DFT results

r²SCAN gives IrAl3 (P63/mmc) (Na3As-type structure, in shear on (11-20) along [1-100], other stresses relaxed) a lowest phonon frequency at 18.7% shear strain (small-supercell wavevectors, translational modes excluded, negative if imaginary) of 1.35 THz.

r²SCAN gives BaF2 (Fm-3m) (fluorite structure, uniaxial tension along [111], all other stress components relaxed) a lowest vibrational frequency of a small supercell strained 12.5% in tension (rigid translations removed, imaginary shown as negative) of 0.98 THz.